Formula & Symmetry & Case & Functional & Remark & Result \\
\hline
4H-SiC & P63mc & Sc on Si's site next to interstitial C, 4H polytype, charge +1, on the Si site with 4 C at 1.88 to 1.89 Å and the C site with 4 Si at 1.89 Å, atom: Sc with 6 C at 2.07 to 2.70 Å and 3 Si at 2.69 Å, part of the defect & r²SCAN ΔSCF & such values missed their lab check, which had only other elements & Sc 2p binding energy minus that of scandium substituting for silicon in charge state -1 0.69 eV; initial-state component of the Sc 2p XPS chemical shift, referenced to scandium substituting for silicon in the -1 charge state 0.75 eV; final-state screening term in ΔEB(Sc 2p) relative to Sc_Si(q = -1) -0.06 eV \\
Al1 N1 & - & Ca_Al–Sc_Al center, charge -1, atom: Sc with 5 N at 2.00 to 2.89 Å, part of the defect & r²SCAN ΔSCF & such values missed their lab check, which had only other elements & Sc 2p binding energy minus that of scandium substituting for aluminum in charge state 0 -0.76 eV; initial-state component of the Sc 2p XPS chemical shift, referenced to scandium substituting for aluminum in the 0 charge state -0.74 eV; final-state screening term in ΔEB(Sc 2p) relative to Sc_Al(q = 0) -0.02 eV \\